Calculated properties

InGaZnO₄ quenched into the amorphous state at 270 K ps⁻¹, Ga atom (bonded to 4 O; to 5 O without the defect; 2.36 Å from the defect) at an O vacancy (charge 0; the missing O was bonded to 2 In and 1 Ga; nearest metals In at 1.7 Å, In at 2.1 Å, Ga at 2.4 Å, Ga at 3.1 Å and Ga at 3.4 Å) by r2SCAN (remark: such values missed their lab check; a learned potential made the glass; the structure isn't a minimum in HSE06) -> ⁷¹Ga C_Q -19.0 MHz, electric-field-gradient (EFG) asymmetry η 0.77